First-principles data

| crystal | symmetry | functional | result |
|---|---|---|---|
| Y8IrGe3Te4 | R-3m, rhombohedral | r2SCAN+rVV10 | Bader partial charge averaged over Y sites 1.74 e; Bader partial charge averaged over Ir sites -2.17 e; Bader partial charge averaged over Ge sites -2.07 e; Bader partial charge averaged over Te sites -1.38 e |
| NiSbS | Pmn21 | DFT (r2SCAN) | Bader partial charge averaged over Ni sites 0.20 e; Bader partial charge averaged over Sb sites 0.56 e; Bader partial charge averaged over S sites -0.77 e |
| Ni15Al4Si | P4/mmm | DFT (r2SCAN) | Bader partial charge averaged over Ni sites -0.58 e; Bader partial charge averaged over Al sites 2.05 e; Bader partial charge averaged over Si sites 0.45 e |
| CrGeAsO | Pmc21 | DFT (r2SCAN) | Bader partial charge averaged over Cr sites 1.08 e; Bader partial charge averaged over Ge sites 1.15 e; Bader partial charge averaged over As sites -0.92 e; Bader partial charge averaged over O sites -1.31 e |
| HfGe | Cmcm, orthorhombic | DFT (r2SCAN) | Bader partial charge averaged over Hf sites 1.38 e; Bader partial charge averaged over Ge sites -1.38 e |
| La8Sb5Te | I-4, tetragonal | r2SCAN+rVV10 | Bader partial charge averaged over La sites 1.29 e; Bader partial charge averaged over Sb sites -1.77 e; Bader partial charge averaged over Te sites -1.50 e |
| CuWO4 | P-1 | r2SCAN+U | Bader partial charge averaged over Cu sites 1.30 e; Bader partial charge averaged over W sites 3.12 e; Bader partial charge averaged over O sites -1.11 e |
| Ta4V2Si5 | Ibam | DFT (r2SCAN) | Bader partial charge averaged over Ta sites 0.89 e; Bader partial charge averaged over V sites 0.80 e; Bader partial charge averaged over Si sites -1.03 e |
| BaFe2O(BO3)2 | R32 | r2SCAN+U | Bader partial charge averaged over Ba sites 1.68 e; Bader partial charge averaged over Fe sites 1.89 e; Bader partial charge averaged over B sites 2.42 e; Bader partial charge averaged over O sites -1.47 e |
| Ca2Pt4Zn3 | Cmce, orthorhombic | DFT (r2SCAN) | Bader partial charge averaged over Ca sites 1.41 e; Bader partial charge averaged over Pt sites -1.00 e; Bader partial charge averaged over Zn sites 0.40 e |
| Mg2InGa9 | P4/mmm, tetragonal | DFT (r2SCAN) | Bader partial charge averaged over Mg sites 1.57 e; Bader partial charge averaged over In sites 0.22 e; Bader partial charge averaged over Ga sites -0.37 e |
| LaPd2Zn2 | I4/mmm, tetragonal | DFT (r2SCAN) | Bader partial charge averaged over La sites 1.60 e; Bader partial charge averaged over Pd sites -0.98 e; Bader partial charge averaged over Zn sites 0.18 e |
| Ni4Cu | Immm | DFT (r2SCAN) | Bader partial charge averaged over Ni sites -0.01 e; Bader partial charge averaged over Cu sites 0.02 e |
| BaLaAuS3 | Pnma, orthorhombic | r2SCAN+rVV10 | Bader partial charge averaged over Ba sites 1.50 e; Bader partial charge averaged over La sites 1.88 e; Bader partial charge averaged over Au sites -0.09 e; Bader partial charge averaged over S sites -1.10 e |
| ThSbTe | P4/nmm, tetragonal | r2SCAN+rVV10 | Bader partial charge averaged over Th sites 1.83 e; Bader partial charge averaged over Sb sites -0.69 e; Bader partial charge averaged over Te sites -1.14 e |
| LuOs2Al10 | Cmcm, orthorhombic | DFT (r2SCAN) | Bader partial charge averaged over Lu sites 1.58 e; Bader partial charge averaged over Os sites -6.46 e; Bader partial charge averaged over Al sites 1.13 e |
| Cs3SiS3 | C2/m, monoclinic | r2SCAN+rVV10 | Bader partial charge averaged over Cs sites 0.79 e; Bader partial charge averaged over Si sites 1.97 e; Bader partial charge averaged over S sites -1.45 e |
| Y2ScCBi | P4/mmm, tetragonal | DFT (r2SCAN) | Bader partial charge averaged over Y sites 1.53 e; Bader partial charge averaged over Sc sites 1.43 e; Bader partial charge averaged over C sites -2.43 e; Bader partial charge averaged over Bi sites -2.06 e |
| UCu5Sn | P63/mmc, hexagonal | DFT (r2SCAN) | Bader partial charge averaged over U sites 1.46 e; Bader partial charge averaged over Cu sites -0.26 e; Bader partial charge averaged over Sn sites -0.17 e |
| Ca(H2PO2)2 (calcium phosphinate) | C2/c, monoclinic | r2SCAN+rVV10 | Bader partial charge averaged over Ca sites 1.67 e; Bader partial charge averaged over H sites -0.58 e; Bader partial charge averaged over P sites 3.44 e; Bader partial charge averaged over O sites -1.56 e |
| Ni2IrZn | Cmmm | DFT (r2SCAN) | Bader partial charge averaged over Ni sites 0.07 e; Bader partial charge averaged over Ir sites -0.56 e; Bader partial charge averaged over Zn sites 0.42 e |
| BaSI | C2/m, monoclinic | r2SCAN+rVV10 | Bader partial charge averaged over Ba sites 1.50 e; Bader partial charge averaged over S sites -0.75 e; Bader partial charge averaged over I sites -0.75 e |
| Hf2ZrNi2Pd2As4 | Pm, monoclinic | DFT (r2SCAN) | Bader partial charge averaged over Hf sites 1.73 e; Bader partial charge averaged over Zr sites 1.64 e; Bader partial charge averaged over Ni sites -0.22 e; Bader partial charge averaged over Pd sites -0.49 e; Bader partial charge averaged over As sites -0.92 e |
| SrGeSe3 | C2/m, monoclinic | r2SCAN+rVV10 | Bader partial charge averaged over Sr sites 1.56 e; Bader partial charge averaged over Ge sites 1.05 e; Bader partial charge averaged over Se sites -0.87 e |
| CsBiMn2I8 | R-3, rhombohedral | r2SCAN+U+rVV10 | Bader partial charge averaged over Cs sites 0.86 e; Bader partial charge averaged over Bi sites 1.22 e; Bader partial charge averaged over Mn sites 1.15 e; Bader partial charge averaged over I sites -0.55 e |
| Ni4Pd3Pt2 | C2/m, monoclinic | DFT (r2SCAN) | Bader partial charge averaged over Ni sites 0.37 e; Bader partial charge averaged over Pd sites -0.15 e; Bader partial charge averaged over Pt sites -0.52 e |
| Ti3AuC | P21/m, monoclinic | DFT (r2SCAN) | Bader partial charge averaged over Ti sites 1.25 e; Bader partial charge averaged over Au sites -1.54 e; Bader partial charge averaged over C sites -2.21 e |
| Mg2Ir2B | Cmmm | DFT (r2SCAN) | Bader partial charge averaged over Mg sites 1.61 e; Bader partial charge averaged over Ir sites -1.58 e; Bader partial charge averaged over B sites -0.06 e |
| BiTiSbO6 | P-31c, trigonal | DFT (r2SCAN) | Bader partial charge averaged over Bi sites 2.12 e; Bader partial charge averaged over Ti sites 2.35 e; Bader partial charge averaged over Sb sites 3.07 e; Bader partial charge averaged over O sites -1.26 e |
| CuCoOS | P21/m, monoclinic | DFT (r2SCAN) | Bader partial charge averaged over Cu sites 1.15 e; Bader partial charge averaged over Co sites 0.86 e; Bader partial charge averaged over O sites -1.08 e; Bader partial charge averaged over S sites -0.93 e |
| Cs2V4O9 | I-42d, tetragonal | r2SCAN+U | Bader partial charge averaged over Cs sites 0.90 e; Bader partial charge averaged over V sites 2.10 e; Bader partial charge averaged over O sites -1.13 e |
| Ho2CuGe6 | Amm2, orthorhombic | DFT (r2SCAN) | Bader partial charge averaged over Ho sites 1.55 e; Bader partial charge averaged over Cu sites -0.40 e; Bader partial charge averaged over Ge sites -0.45 e |